MACE-MPA-0 (machine-learned potential) predicts that KRuHf2O6 (C2/m, no. 12) (remark: without LO-TO splitting) has a highest optical phonon frequency at Γ of 698 1/cm.
r2SCAN predicts that Al2InGaO6 (P-6m2) has a conduction-band effective mass of 0.31 m0.
HSE06@PBE gives In2GaAlO6 (R3, no. 146) ((11-20) plane strained biaxially by +3%, remaining dimensions unchanged) a theoretical energy band gap of 3.22 eV.
PBEsol gives GdYGe2 (Amm2) (+1% biaxial strain in the (100) plane) a magnetic moment of 1.79 μ_B/atom.
GFN1-xTB (tight binding) predicts that Co3Ni5Si8 (Pm) (+2% uniaxial strain along [001]) has a strain-induced change in total energy of 1.728 meV per atom and a uniaxial tensile stress (negative in compression) of 2.110 GPa.
RPBE gives Cs2TaBiS6 (Fm-3m) a ΔHf of -0.55 eV per atom.
PBE gives RhPd (P4/mmm, no. 123) an average volume per atom of 14.8 Å³ per atom.
PBE+U predicts that Na3GdCl6 (R-3, no. 148) has a lattice constant a of 7.127 Å and a unit cell dimension c of 19.12 Å.
r2SCAN predicts that Pb5SiC2 (P3m1) (-0.75% biaxial strain in the (0001) plane) has an average volume per atom of 23.2 Å³ per atom.
TPSS gives Nb2Ti2CN3 (Cmmm, no. 65) (under uniaxial strain of -2.25% in the [001] direction) an average volume per atom of 10.4 Å³ per atom.
PET-MAD-S 1.6 (machine-learned potential) predicts that Al4SbAs3 (P-43m, no. 215) has a Vickers hardness predicted by an empirical model of 5.545 GPa, a speed of sound (longitudinal, polycrystalline) of 5.359 km/s, an aggregate shear-wave velocity VS of 3.089 km/s and a Debye temperature (elastic) of 351.5 K.
PBE gives an atomically thin sheet of NbMo2ReS8 (biaxial in-plane strain ε = +1%) an EA of 4.60 eV.